Formula; Symmetry; Case; Functional; Remark; Result
PbBiO₂Cl; Cmcm, orthorhombic; -; LDA; without LO-TO splitting; top optical phonon 537 cm-1
Al₃Bi₃N₈; P-6, hexagonal; under 15 GPa; LDA; -; volume 12.7 Å³/atom